formula  case  method  remark  greatest recoil energy of any of the slab's F atoms [eV]
rearranged form of amorphous Al2O3 with F  one impact of a neutral 35 eV Ar atom, incident along the normal, on a line that passes 1.32 Å from F 0.7 Å above the top and 1.45 Å from Al 0.5 Å below the top, slab at 0 K  r2SCAN molecular dynamics  one trajectory, not a mean; a learned potential made the glass  6.78